{"formula": "ordered Cs0.5Rb0.5LiHgSe2", "sg": "Cmm2", "xc": "PBEsol", "volume [Å³/atom]": 29}
{"formula": "SrLaAg2As2", "sg": "P-3m1", "xc": "PBEsol", "volume [Å³/atom]": 24}
{"formula": "PZO", "sg": "R-3", "xc": "r²SCAN+rVV10", "theoretical smallest direct gap [eV]": 3.923}
{"formula": "Ca3SeC3", "sg": "P-6m2", "xc": "WC", "volume [Å³/atom]": 19}
{"formula": "BiAlGaSb", "sg": "Cc", "case": "sheared by +1.5% between the [001] and [010] axes", "xc": "PET-OMat-S (machine-learned potential)", "energy relative to the unstrained cell [meV/atom]": 0.529, "shear stress [GPa]": 0.377}
{"formula": "ZnCa3O4", "sg": "I4/mmm", "xc": "MACE-MPA-0 (machine-learned potential)", "shear modulus (Hill average) [GPa]": 67.48, "Young's modulus (Hill average) [GPa]": 167.9, "elastic constant C11 [GPa]": 184.6, "elastic constant C12 [GPa]": 57.00, "elastic constant C13 [GPa]": 70.92, "elastic constant C33 [GPa]": 225.8}
{"formula": "ordered KMgP0.5As0.5", "sg": "P4mm", "xc": "mBEEF", "theoretical band gap [eV]": 2.3}
{"formula": "Ti3Ru", "sg": "Cmcm", "xc": "r2SCAN", "density of states within about 0.2 eV of the Fermi level [states/eV per atom]": 0.879, "energy relative to the Immm structure [meV/atom]": 44.88}
{"formula": "BiLiSSe", "sg": "R3m", "xc": "HSE06", "theoretical band gap [eV]": 1.8}
{"formula": "Zn2SrGe2", "sg": "P-3m1", "xc": "WC", "formation energy [eV/atom]": -0.2}
{"formula": "ordered Hf0.5Zr0.5RuSb", "sg": "P-4m2", "case": "under uniaxial strain of +1.2% in the [110] direction", "xc": "MACE-MPA-0 (machine-learned potential)", "lowest optical phonon at the zone centre (negative if imaginary) [cm⁻¹]": 92.92}
{"formula": "Zn3TeS2", "sg": "I212121", "xc": "PBEsol", "hole mass (harmonic mean over directions) [m_e]": 0.512, "shear modulus (Hill average) [GPa]": 33.92, "Young's modulus (Hill average) [GPa]": 88.11, "Poisson's ratio (Hill average)": 0.299, "longitudinal speed of sound in a polycrystal [km/s]": 4.657}
{"formula": "In5SnSb3Te", "sg": "P1", "case": "-3.6% uniaxial strain along [010]", "xc": "HSE06", "theoretical smallest direct gap [eV]": 0.230}
{"formula": "ordered Hg0.25Mg0.75Se0.75Te0.25", "sg": "P3m1", "case": "biaxially strained by -2.4% in the (11-20) plane", "xc": "r²SCAN+D3(BJ)-ATM", "theoretical band gap [eV]": 1.0}
{"formula": "CoPtH6", "sg": "R-3", "xc": "PBEsol", "transverse speed of sound in a polycrystal [km/s]": 1.735, "elastic Debye temperature [K]": 310.1}
{"formula": "Sn2Ag2Ba", "sg": "I4/mmm", "case": "biaxially strained by -1.5% in the (100) plane", "xc": "PET-OMAD-S (machine-learned potential)", "energy relative to the unstrained cell [meV/atom]": 3.893, "mean in-plane stress, positive in tension [GPa]": -1.659}